| crystal | case | theory | remark | hole capture cross section by direct multiphonon emission at 150 K for the defect in charge state -2 [cm²] | hole capture cross section by direct multiphonon emission at 450 K for the defect in charge state -2 [cm²] | direct multiphonon rate coefficient for hole capture at room temperature into the defect with initial charge q = -2 [cm³/s] | Ea(σp) near 300 K, q = -2 before capture [eV] |
|---|---|---|---|---|---|---|---|
| 4H-SiC | Cu_Si defect, h configuration on the Si sublattice, M(q = -1) = 2 μ_B, M(q = -2) = 1 μ_B | HSE06 + one-dimensional multiphonon theory | from an extrapolated curve; other routes probably dominate; such values missed their lab check badly, and real capture can be far faster | 2.3e-23 | 8.2e-23 | 2.7e-16 | 0.04 |